Computed values

- Mo2S3Te in Pmn2_1: DFT-LDA theoretical largest energy gap near the Fermi level 0.282 eV, theoretical energy of the lowest unoccupied state relative to the highest occupied state 0.282 eV
- rocksalt CdO, (001)-oriented surface, thickness t = 21.5 Å: r2SCAN meta-GGA (remark: doubtful: it includes the strain energy of another functional's geometry) surface energy γ 0.84 J/m2 [lab value: CdO (Fm-3m): mean surface energy = 0.5 J/m² (rough surface enthalpy from heat of dissolution of powder, heat of solution calorimetry)]
- monoclinic HfO2 in P21/c, (010) surface, 10.3 Å film: DFT-LDA mean NN distance 2.012 Å, slab thickness between the outermost nuclei 9.296 Å, minimum atomic pair distance r_min 1.900 Å
- InAlAsSb in R3m, (11-20)-oriented surface, thickness t = 4.3 Å: revPBE+D3 CBM depth below vacuum 3.31 eV
- Sc4InN5 in Immm, (010)-oriented surface, thickness t = 9.1 Å: rev-vdW-DF2 (remark: doubtful: it includes the strain energy of another functional's geometry) surface energy γ 1.36 J/m2
- Ta2WSi6, thin film exposing the (001) face, ~13 Å thick ({0001} of the parent hexagonal lattice), outermost Ta replaced by Nb: revPBE WF 3.73 eV
- YCo2Ge2 in I4/mmm, neutral antisite Co on the Ge sublattice (Co_Ge), 25 atoms per supercell, pure elements as reference: DFT (PBEsol) formation energy E_f 1.92 eV
- In3P2As in I-4m2: LAK theoretical lowest direct bandgap 1.036 eV